First-principles data

- In4CdP4Se [#160]: r2SCAN+rVV10 ρ_calc 4.94 g cm⁻³, energy relative to competing phases 11 meV atom⁻¹, E_coh per atom 3.30 eV/atom
- Zn2BaO3 [#71]: r2SCAN+U ΔSCF, scaled to measurement estimated position of the lowest-energy 4f–5d absorption of trivalent cerium 2.93 eV